Calculated properties

AlN(10-10) with NH2 and H coadsorbed one per site on all first-layer Al and N atoms respectively, band of the rock of CH3 bonded to Si (mixed with the antisymmetric Si-C stretch of CH3 bonded to Si; the 3rd highest in wavenumber of 3 such; 2 modes per cell) at the reacting site after the step N-H* + SiMe3(NMe2) → N-SiMe3* + HNMe2, cell covering 0.9 square nanometres; r²SCAN+rVV10 (remark: the product may have lower forms); intensity-weighted mean harmonic frequency: 670 cm⁻¹; ν̃_harm with H replaced by ²H: 523 cm⁻¹